First-principles data

| Formula | Space group | Method | Heat of formation [eV/atom] |
|---|---|---|---|
| D03-ordered Fe₃Co | - | r2SCAN | -0.1 |
| HfZr₂Si₃O₁₂ | I4₁/amd | r2SCAN | -3.4 |
| κ-carbide Fe₃AlC | - | PBE | -0.2 |
| CaBiO₂Br | Cmcm | optB86b-vdW | -2.1 |